Computed values

formula; symmetry; system; theory; remark; result; measured
GeS2; Ibam; under -2.4% of biaxial strain in the (001) plane; PBE0; -; "theoretical largest spacing between adjacent energy levels near the Fermi level 3.301 eV; theoretical E_LUMO − E_HOMO 3.301 eV"; unstrained GeS2 (amorphous, glass): optical gap = 3.2 eV (approximate)
Sb2SnZn; I-42d, tetragonal; Ge_{Sb}, 1 in 16; DFT (r2SCAN); doubtful: the k-mesh, or the interpolation on it, may be too coarse; "lattice parameter a 6.321 Å; length of lattice vector c 12.47 Å"; -
Br2IP3Zn6; P31m, trigonal; -; DFT (r2SCAN); doubtful; orientationally averaged effective hole mass (harmonic average) 0.284 m0; -
zeta′-Ag2Ga(10-10); -; 20.3 Å film; DFT-PBE; -; work function Φ 4.4 eV; -
HfS6Ti; -; nanosheet; DFT-PBE; -; "maximum phonon frequency at Γ (simulation cell) 550.1 cm⁻¹; alloy formation energy referenced to the corresponding HfS3 and TiS3 sheets 10.61 meV atom⁻¹"; -
Cd4S2SeTe(010); Cm, monoclinic; 8.6 Å film; HSE06@PBE; -; EA 3.9 eV; -
Cu6S5Se; P3m1, trigonal; neutral V_{S} (site 1 of 5), 36-atom cell; DFT-PBE; -; electronic DOS in a window of about ±0.4 eV centered on the Fermi energy 0.406 states/eV per atom; -
Ge3Si5; Amm2; neutral Si vacancy (next to 4 Ge), 32-atom cell, Ge-rich; rev-vdW-DF2; doubtful: it includes the strain energy of another functional's geometry; defect formation enthalpy ΔHf 2.1 eV; -
nevskite (BiSe); P-3m1; neutral Bi-on-Se antisite (site 3 of 3), 36-atom cell; SCAN; doubtful; "net spin magnetisation per cell 0.000 μB; largest local magnetic moment (spin contribution) 0.000 μB"; -
GeSi15; P3m1, trigonal; neutral Si_{i}, 48-atom cell; DFT-PBE; doubtful; "net spin magnetisation per cell 0.228 μB; largest local magnetic moment (spin contribution) 0.063 μB"; -
Bi2Sb2Se3Te3; -; neutral V_{Te} (next to 3 Sb) in a sheet, 20-atom cell, from the pure elements; DFT (LDA); doubtful: it includes the strain energy of another functional's geometry; defect formation enthalpy ΔHf 1.2 eV; -
Ga2InO6Sc; R3, rhombohedral; -; DFT (LDA); -; V/N 11 Å3/atom; -